DFT results

formula  symmetry  system  functional  remark  result
N site occupied by O in a stack of amorphous ZrO<sub>2</sub> between two TiN(001) contacts  -  interface 1, first electrode layer from the oxide, 5 titanium neighbours, N = 8.6×10¹³ cm⁻²  DFT (PBEsol)  one site in one model; not checked against measurements  defect formation energy at the electrode Fermi level, referenced to O<sub>2</sub> and N<sub>2</sub> molecules -2.11 eV
cell of 16 MgO formula units in the NaCl structure with 4 Be substituting for Mg  -  pseudomorphic (111) film on NbN, one SQS supercell, P1 symmetry  r2SCAN+rVV10  not checked against measurements; the rock-salt cell is probably only metastable; the rock-salt cell is far from its ideal form; for one orientation of the dopants  ECoN(Mg) 4.2; maximum magnesium offset with respect to its site in the ideal structure 0.94 Å; maximum oxygen offset with respect to its site in the ideal structure 1.22 Å
HfO2  P21/c  cleavage on the (010) plane, baddeleyite structure, axes a < b < c, β = 100°, cut between atomic planes 0.08 Å apart, with O outermost on both sides  r2SCAN+rVV10 on r2SCAN geometries  not checked against measurements; may depend on the slab's thickness; the slab may have begun to change phase, so it may depend on the thickness  relaxed work of separation W<sub>sep</sub> in the 1×1 surface cell (both surfaces combined) 3.78 J m-2
gaseous [Zr(NHMe)4]2  -  -  PBE0-D3(BJ)  -  molecular dipole moment 2.00 D; HOMO level -5.86 eV; calculated HOMO–LUMO gap 5.33 eV; ZPE 1130.9 kJ/mol; standard molar entropy at 298 K 814 J/(mol K); ω of the strongest IR band (harmonic) 3007 cm-1
indium gallium zinc oxide  P2/m  (Al<sub>Ga</sub>–V<sub>Zn</sub>) defect complex, Ga and Zn ordered in rows, charge -2, atom: Al with 5 O at 1.76 to 2.10 Å, part of the defect  DFT (r2SCAN)  -  net Bader charge on Al in the ground state 2.50 e
non-crystalline In-Ga oxide of metal composition In:Ga = 3:1  -  O atom (bonded to 4 In; 3.48 Å from the defect) at interstitial H (charge -1; as H on metal; nearest metals In at 1.8 Å, In at 2.0 Å, Ga at 3.3 Å, Ga at 3.4 Å and Ga at 3.5 Å)  HSE06 on r2SCAN geometries  such values missed their lab check; a learned potential made the glass; usually not the lowest form at this charge; includes a lasting rearrangement of the glass  ¹⁷O quadrupole coupling C_Q (eQV_zz/h) 2.53 MHz
bare WZ ZnO (10-10) surface  -  etch step CH3F(g) → CH3 (on 1 O) + F (on 2 Zn) (CH3F breaking its C-F bond), simulation cell of 1.34 nm²  r2SCAN+rVV10  not checked against measurements  ΔE<sub>ads</sub> prior to reaction (< 0 when bound) -0.62 eV; energy change on forming the product from the separated reactants -1.59 eV
CHCHC(O)CHC on Ru(0001)  -  -  optB88-vdW//rev-vdW-DF2  the same calculation in rev-vdW-DF2 missed its lab check  formation energy relative to CH<sub>4</sub>(g), H<sub>2</sub>O(g) and H<sub>2</sub>(g) 4.62 eV
wurtzite GaN with Gd on 16.7% of the cation sites  -  (0001) film at +3% biaxial strain, one quasi-random Ga40Gd8N48 cell, lowest unconstrained path found for polarization reversal in 48 formula units  DFT (PBEsol)  not checked against measurements  polarisation switching barrier 71.3 meV per formula unit
gaseous PdH2⁺  -  doublet, rearranged, cation of: palladium dihydride  ωB97X-D3(BJ)  -  zero-point energy E<sub>ZP</sub> 0.388 eV
an interstitial O2 molecule in amorphous In-Ga-Zn oxide (In:Ga:Zn = 2:1:2)  -  at a site beside a void where it rests at charge 0 as a triplet O2 molecule, with O bonded to Zn at 2.35 Å, and O bonded to In at 2.56 Å  hybrid DFT (HSE06)  a learned potential made the glass; not checked against measurements, and a related check on crystals missed; one site in one model  effective correlation energy U_eff 0.17 eV
NO adlayer on Si-terminated TiSi<sub>2</sub> (C54) (111)  -  in-plane cell area 1.36 nm²  optB88-vdW//rev-vdW-DF2  not checked against measurements; at best metastable in rev-vdW-DF2; lies above a mixture of thinner and denser layers in rev-vdW-DF2  integral adsorption energy per adsorbate at 5.9 nm⁻² (negative if bound) -2.36 eV
AlMo<sub>3</sub>  Pm-3n  Al<sub>i</sub> defect  DFT (r2SCAN)  not checked against measurements  defect formation energy (effective), E<sub>f</sub>^eff, for the on-stoichiometry crystal at 300 °C 7.15 eV
gas-phase dissociative electron attachment e⁻ + YCl2(NEtMe) → YCl(NEtMe)⁻ + Cl  -  -  ωB97M-V//ωB97X-D3(BJ)  not checked against measurements  minimum energy thermochemically required for the reaction at 0 K 4.40 eV
an isolated pair of neutral S and Ta atoms  -  lowest electronic state found, relative to the separate atoms  scalar-relativistic Hartree-Fock  not checked against measurements; lacks spin-orbit coupling, which matters here  interaction energy at a separation of 1.5 Å 12.72 eV; interaction energy at a separation of 1.6 Å 6.552 eV; interaction energy at a separation of 1.8 Å -0.213 eV; interaction energy at a separation of 2 Å -2.760 eV
gas-phase dissociative ionization e⁻ + InCl2(NMe2) → InCl2 + NMe2⁺ + 2 e⁻  -  -  r2SCAN-D4//ωB97X-D3(BJ)  not checked against measurements; a ground state's spin is unsure; the ion is taken intact, though it has a lower isomer  minimum energy thermochemically required for the reaction at 0 K 10.69 eV
second transition state in the aqueous cleavage of the In-As bond of In(OH)2(H2O)-AsH2 (a cluster model of InAs) by acetic acid  -  3 further explicit waters, etchant at 1 mol/L, a path on which the metal first binds the new group; at this point: In-O forms and H transfer  B3LYP-D4/C-PCM  -  In–As distance to the leaving group 2.592 Å; imaginary-mode frequency ν<sub>i</sub> (magnitude) 918 cm-1; forming In–O bond distance 2.662 Å; angle of the bond being formed to the leaving-group bond 94 degrees
Mo(CH<sub>2</sub>CHCH<sub>2</sub>) + O → Mo(CH<sub>2</sub>CHCH) + OH reaction with all species adsorbed on Mo(110)  -  -  rev-vdW-DF2  this method missed its lab check  E<sub>a</sub> relative to separately adsorbed reactants 1.23 eV
Ta(NMe2)5 adsorbed on TiN(111), with a full layer of NH in the places of the next N  -  molecular adsorbate, areal density 0.68 nm⁻²  r2SCAN+rVV10  an idealized termination  surface distortion energy 0.01 eV; deformation energy of the adsorbate 0.06 eV; interaction energy (E<sub>int</sub>) of the distorted fragments, adsorbate and surface -0.91 eV; ΔE<sub>c</sub>,nl on adsorption (nonlocal dispersion term) -0.73 eV
bare m-WO<sub>3</sub>(001) surface  -  ordered monolayer of the alcohol C4H10O (R-OH → RO* + H*, R = butyl, H* on a surface anion)  BEEF-vdW on rev-vdW-DF2 geometries  not checked against measurements; a small difference, which magnifies errors; at one density or more, protons moved, so the layer isn't quite the equation's product  reaction energy per additional molecule as coverage goes from 1.84 to 3.69 nm⁻² (negative if favourable) -1.1 eV
nitrogen substituting for oxygen in amorphous indium gallium zinc oxide (In:Ga:Zn = 4:2:3)  -  charge -1, as a nitride ion, with N bonded to Ga at 1.86 Å, Zn at 1.99 Å, In at 2.08 Å, In at 2.17 Å  DFT (r2SCAN)  a learned potential made the glass  highest harmonic wavenumber of the defect with the host atoms frozen 753 cm-1; net atomic charge of that N from Bader analysis -1.54 e
the gas-phase ligand exchange Rh(CH2CHCH2)3 + SiH(CH3)3 → RhH(CH2CHCH2)2 + Si(CH2CHCH2)(CH3)3  -  -  transition-state theory with Eckart tunneling on r2SCAN-D4//ωB97X-D3(BJ)  not checked against measurements  log10 k at 100 °C (high-pressure limit, k in cm³ molecule⁻¹ s⁻¹) -34.0; log10 k at 200 °C (high-pressure limit, k in cm³ molecule⁻¹ s⁻¹) -30.2; log10 k at 300 °C (high-pressure limit, k in cm³ molecule⁻¹ s⁻¹) -27.6; log10 k at 400 °C (high-pressure limit, k in cm³ molecule⁻¹ s⁻¹) -25.8
the aqueous cleavage of the Si-O bond of Si(OH)3-OSiH3 (a cluster model of SiO2) by F⁻  -  2 further explicit waters, etchant at 1 mol/L, associative path  DLPNO-CCSD(T)/CBS//B3LYP-D4 plus ωB97M-V/SMD solvation  this method missed its lab check  activation free energy at 25 °C (largest rise from the reactants or any earlier minimum) 42.9 kJ/mol; lg(k/s⁻¹) per bond from Eyring theory at 25 °C and c(etchant) = 1 mol/L 5.3
amorphous SiO2 with 4.1 OH per nm²  -  bis(cyclopentadienyl)ruthenium adsorbed on a full inhibitor layer of (dimethylamino)trimethylsilane (bound by SiMe3(NMe2) + H* → SiC3H9* + C2H7N; 2.8 per nm²), less one molecule per cell,, 1.45 nm² cell, gas at 10 Pa  transition-state theory on optB88-vdW//r2SCAN+rVV10  not checked against measurements; one patch of a glass that a learned potential made; the slab has a lower form; with estimated vibrations  log10(θ) at adsorption-desorption equilibrium for the intact molecule, 250 °C, reactions ignored -4.5